Calculated properties

We ran LDA on Ti$_{4}$Ta$_{4}$W$_{3}$(100) [C2/m, #12] (14.4 Å film) and found that its E$_{vac}$ − E$_{F}$ is 3.15 eV.